{"compound": "atomic N adsorbed on bare amorphous InGaZnO4", "system": "coverage 0.86 per nm²", "method": "r²SCAN+rVV10", "remark": "not checked against measurements; one small patch, and a learned potential made the glass; a bond of the surface opens", "adsorption energy, negative when adsorption is favourable [eV]": -2.28, "adsorption energy per half N2 molecule consumed, free N2 as reference [eV]": 2.52}